Computed values

BiSbSeTe2, sheet, +1.5% uniaxial strain in its plane, at right angles to a shortest lattice vector / DFT-PBEsol / IP: 5.2 eV